DFT results

Formula & Case & Functional & Remark & Quadrupole coupling C_Q of ¹¹⁵In [MHz] \\
\hline
low-density amorphous structure of InGaZnO$_{4}$ at 5.24 grams per cubic centimetre & In atom (bonded to 5 O at 2.02 to 2.35 Å), quenched structure 5, no defects & r²SCAN with semicore states & such values missed their lab check, which had only other elements; a learned potential made the glass & 261 \\